With PBEsol, we obtain for LiNbO3-type TiZnO3 (R3c) (+0.8% uniaxial strain along [1-100]) a ΔE vs. the undeformed cell of 0.438 meV per atom and a uniaxial normal stress (compression negative) of 1.711 GPa.

Calculations on monoclinic Ba4PI4Br (C2/m) (+1.6% biaxial strain in the (100) plane, other dimensions held) with PBEsol yield a ΔE vs. the undeformed cell of 2.826 meV per atom and an average of the two in-plane principal stresses (tension taken as positive) of 0.602 GPa.

Calculations on Ba2Sr2P2O (I4/mmm) (+2% biaxial strain in the (001) plane) with PBEsol yield a ΔE vs. the undeformed cell of 7.795 meV per atom and an average of the two in-plane principal stresses (tension taken as positive) of 2.177 GPa.

Calculations on MgAl2O4 spinel (Fd-3m) (-1.6% biaxial strain in the (111) plane) with rigid-ion Morse (force field) yield a ΔE vs. the undeformed cell of 6.340 meV per atom and an average of the two in-plane principal stresses (tension taken as positive) of -6.897 GPa.

With r2SCAN, we obtain for tetragonal CuBiSeO (P4/nmm) (-1.5% biaxial strain in the (001) plane) a ΔE vs. the undeformed cell of 3.825 meV per atom and an average of the two in-plane principal stresses (tension taken as positive) of -2.415 GPa.

With r2SCAN, we obtain for tetragonal Al3P2As (I-4m2) (+1% biaxial strain in the (001) plane) a ΔE vs. the undeformed cell of 1.729 meV per atom and an average of the two in-plane principal stresses (tension taken as positive) of 1.295 GPa.

Calculations on tetragonal ordered AlP0.2Sb0.8 (I-4) (+2.4% biaxial strain in the (001) plane, other dimensions held) with r2SCAN yield a ΔE vs. the undeformed cell of 13.06 meV per atom and an average of the two in-plane principal stresses (tension taken as positive) of 3.019 GPa.

With SCAN, we obtain for antiperovskite InTi3N (+3% uniaxial strain along [001]) a ΔE vs. the undeformed cell of -3.868 meV per atom and a uniaxial normal stress (compression negative) of -1.170 GPa.

Calculations on monoclinic In2TlRbCl4 (P2/m) (+3.6% biaxial strain in the (010) plane, other dimensions held) with LDA yield a ΔE vs. the undeformed cell of 12.95 meV per atom and an average of the two in-plane principal stresses (tension taken as positive) of 1.740 GPa.

With vdW-DF2, we obtain for tetragonal CdSiN2 (I-42d) (-0.75% biaxial strain in the (001) plane) a ΔE vs. the undeformed cell of 0.948 meV per atom and an average of the two in-plane principal stresses (tension taken as positive) of -1.552 GPa.

Calculations on stannite Cu2ZnGeSe4 (I-42m) (+2% biaxial strain in the (001) plane, other dimensions held) with MACE-MPA-0 (machine-learned potential) yield a ΔE vs. the undeformed cell of 6.829 meV per atom and an average of the two in-plane principal stresses (tension taken as positive) of 2.314 GPa.

Calculations on rhombohedral Si5C3 (R3m) (+2% uniaxial strain along [0001]) with r2SCAN (remark: doubtful) yield a ΔE vs. the undeformed cell of 6.697 meV per atom.

Calculations on tetragonal Ga2Te5 (I4/m) (+2.25% uniaxial strain along [100], other dimensions held) with PBEsol yield a ΔE vs. the undeformed cell of 1.853 meV per atom and a uniaxial normal stress (compression negative) of 1.017 GPa.

Calculations on Pd3AgCu2 (P-3m1) (+1.2% shear strain between [11-20] and [0001]) with PET-OMat-S (machine-learned potential) yield a ΔE vs. the undeformed cell of 0.309 meV per atom and a τ_shear of 0.547 GPa.

With SevenNet-l3i5 (machine-learned potential), we obtain for rhombohedral ordered Cd0.2Zn0.8Se0.8Te0.2 (R3m) (+1.6% biaxial strain in the (11-20) plane) a ΔE vs. the undeformed cell of 3.568 meV per atom and an average of the two in-plane principal stresses (tension taken as positive) of 1.371 GPa.

Calculations on trigonal TiNaKF6 (P312) (+3% biaxial strain in the (10-10) plane) with r2SCAN yield a ΔE vs. the undeformed cell of 3.109 meV per atom and an average of the two in-plane principal stresses (tension taken as positive) of 0.989 GPa.

With PET-OMAD-S (machine-learned potential), we obtain for rock-salt TiN (+1.2% shear strain between [001] and [110]) a ΔE vs. the undeformed cell of 0.562 meV per atom and a τ_shear of 1.599 GPa.

Calculations on LaBi2O4Br (P4/mmm) (-1.6% uniaxial strain along [100]) with PET-OMAD-S (machine-learned potential) yield a ΔE vs. the undeformed cell of 2.842 meV per atom and a uniaxial normal stress (compression negative) of -3.021 GPa.

With SevenNet-0 (machine-learned potential), we obtain for tetragonal ScBaGeF (P4/nmm) (+2% biaxial strain in the (110) plane, other dimensions held) a ΔE vs. the undeformed cell of 7.374 meV per atom and an average of the two in-plane principal stresses (tension taken as positive) of 2.234 GPa.

Calculations on monoclinic OsCs2O2F4 (C2/m) (+2.4% uniaxial strain along [001], other dimensions held) with PBEsol yield a ΔE vs. the undeformed cell of 0.852 meV per atom and a uniaxial normal stress (compression negative) of 0.581 GPa.

With rigid-ion Morse (force field), we obtain for tetragonal Ba4Ge3O10 (I4/mmm) (+1.5% uniaxial strain along [110]) a ΔE vs. the undeformed cell of 1.973 meV per atom and a uniaxial normal stress (compression negative) of 3.158 GPa.

With vdW-DF-cx, we obtain for 2H-WTe2 (P63/mmc) (+1.6% uniaxial strain along [0001]) a ΔE vs. the undeformed cell of 1.335 meV per atom and a uniaxial normal stress (compression negative) of 0.983 GPa.

Calculations on monoclinic CuAuRb2Se2 (C2/m) (-1% uniaxial strain along [100]) with r2SCAN yield a ΔE vs. the undeformed cell of 0.318 meV per atom and a uniaxial normal stress (compression negative) of -0.296 GPa.

Calculations on trigonal Al2GaP3 (P3m1) (-3.6% biaxial strain in the (0001) plane, other dimensions held) with r2SCAN yield a ΔE vs. the undeformed cell of 41.01 meV per atom and an average of the two in-plane principal stresses (tension taken as positive) of -9.523 GPa.